Computed values

| Crystal | Space group | System | Method | Remark | Result |
|---|---|---|---|---|---|
| CoPtAl2 | No. 4 | - | r2SCAN meta-GGA | - | D(E) averaged from about 0.4 eV below to about 0.4 eV above EF 0.291 states/eV per atom; near-EF spin polarization -23.07 %; G_Hill 98.13 GPa; polycrystalline Young's modulus (Hill) 248.3 GPa; maximum spin magnetic moment on a single atom 1.219 Bohr magnetons; E_mix (ref. PtAl and CoAl, both P213) -29.45 meV per atom |
| Ca2PdAu | - | thin (010)-oriented layer, about 9 Å thick (on the ordered crystal's own axes), with Pt for the outermost Au | HSE06 hybrid DFT | - | D(E) averaged from about 0.2 eV below to about 0.2 eV above EF 0.267 states/eV per atom |
| La2Au6Al | No. 164 | Au_La⁰, 27-atom cell | r2SCAN meta-GGA | doubtful: the result may have an error that comes from the set-up or the analysis | average outward displacement of the defect's nearest neighbors -0.046 Å |
| MnSbTe | - | V_Mn⁰ in a sheet, 36-atom cell | GGA-PBEsol | doubtful | vacuum work function 4.38 eV |